DFT results

Formula & Case & Functional & Remark & Result \\
\hline
the reaction Ru(Me-amd)2* → Ru(CH3NC(CH3)NCH2)(Me-amd)* + H* on Ru(10-15) & Me-amd: N,N'-dimethylacetamidinate & harmonic transition-state theory on optB88-vdW//rev-vdW-DF2 & the same calculation in rev-vdW-DF2 missed its lab check on barriers; the barrier may be far too high, as the path may not begin at the reactant's lowest pose & log10 of the forward rate constant in s⁻¹ at 200 °C 4.6; log10 of the forward rate constant in s⁻¹ at 300 °C 6.0; log10 of the forward rate constant in s⁻¹ at 400 °C 7.0; log10 of the reverse rate constant in s⁻¹ at 300 °C, per site at unit coverages 3.4 \\
Ir(CH$_2$CHCH$_2$)(CO)$_3$* dissociation to Ir(CH$_2$CHCH)(CO)$_3$* + H* on H/Ir(211) with an initial coverage of 5.5 H atoms/nm² & cell cross-section 1.82 nm^2 & harmonic transition-state theory on rev-vdW-DF2 & this method missed its lab check on clean surfaces' barriers; an adsorbed state may be short-lived; it may split as it lands; may be too fast, as any rise to the separated fragments isn't counted & log10 of the forward rate constant in s⁻¹ at 200 °C 6.4; log10 of the forward rate constant in s⁻¹ at 300 °C 7.5; log10 of the forward rate constant in s⁻¹ at 400 °C 8.4 \\
the reaction H2O* + O* → 2 OH* on Al/Co-terminated CoAl(110) precovered with 6.6 AlCl per nm² & 0.91 nm² cell & harmonic transition-state theory on RPBE//rev-vdW-DF2 & an adsorbed state may be short-lived & common logarithm of the rate constant of the forward reaction in s⁻¹ per site, at 200 °C and unit coverages 10.0; common logarithm of the rate constant of the forward reaction in s⁻¹ per site, at 300 °C and unit coverages 10.3; common logarithm of the rate constant of the forward reaction in s⁻¹ per site, at 400 °C and unit coverages 10.6 \\
MoOF$_4$* dissociation to MoF$_4$* + O* on O/Mo(110) with an initial coverage of 10.7 O atoms/nm² & cell cross-section 1.12 nm^2 & harmonic transition-state theory on rev-vdW-DF2 & this method missed its lab check on clean surfaces' barriers; the layer rearranges into a higher form than its reference, and a lower one may exist; an adsorbed state may be short-lived; the layer has a lower arrangement that the search missed; may be too fast, as any rise to the separated fragments isn't counted & log10 of the forward rate constant in s⁻¹ at 200 °C 3.8; log10 of the forward rate constant in s⁻¹ at 300 °C 5.3; log10 of the forward rate constant in s⁻¹ at 400 °C 6.4 \\
elementary step C$_2$H$_6$* + * → C$_2$H$_5$* + H* on Rh(100) & - & harmonic transition-state theory on RPBE//rev-vdW-DF2 & the reactant is unbound in this method, so this means little & log10 of the forward rate constant in s⁻¹ at 200 °C 5.7; log10 of the forward rate constant in s⁻¹ at 300 °C 6.8; log10 of the forward rate constant in s⁻¹ at 400 °C 7.5 \\
reaction Hf(MeCp)(NH2)* → Hf(NH2)* + (MeCp)* on Hf/N-terminated HfN(100) & - & harmonic transition-state theory on optB88-vdW//rev-vdW-DF2 & the same calculation in rev-vdW-DF2 missed its lab check on barriers & log10 of the forward rate constant in s⁻¹ at 200 °C -5.9; log10 of the forward rate constant in s⁻¹ at 300 °C -2.6; log10 of the forward rate constant in s⁻¹ at 400 °C -0.2; log10 of the reverse rate constant in s⁻¹ at 300 °C, per site at unit coverages 7.6 \\
reaction CHC* → CH* + C* on Al/Cu-terminated η2-CuAl(001) (axes b < c < a) & - & harmonic transition-state theory on optB88-vdW//rev-vdW-DF2 & the same calculation in rev-vdW-DF2 missed its lab check on barriers; the surface itself rearranges & log10 of the forward rate constant in s⁻¹ at 200 °C -6.6; log10 of the forward rate constant in s⁻¹ at 300 °C -3.4; log10 of the forward rate constant in s⁻¹ at 400 °C -1.1; log10 of the reverse rate constant in s⁻¹ at 300 °C, per site at unit coverages -1.1 \\
the reaction SiIN(C(CH3)(NCH(CH3)2))(CH(CH3)2)* → iPr-amd* + SiI* on Ni/Si-terminated NiSi(010) (axes b < a < c) & iPr-amd: N,N'-diisopropylacetamidinate & harmonic transition-state theory on optB88-vdW//rev-vdW-DF2 & the same calculation in rev-vdW-DF2 missed its lab check on barriers; the surface itself rearranges; only an estimate, as no saddle converged & log10 of the forward rate constant in s⁻¹ at 200 °C 10.6; log10 of the forward rate constant in s⁻¹ at 300 °C 11.1; log10 of the forward rate constant in s⁻¹ at 400 °C 11.4; log10 of the reverse rate constant in s⁻¹ at 300 °C, per site at unit coverages 4.5 \\